DFT results

ZrSeHI, sheet, two monolayers in the same orientation, selenium above hydrogen by rev-vdW-DF2 (remark: doubtful) => E_vac − E_VBM 3.18 eV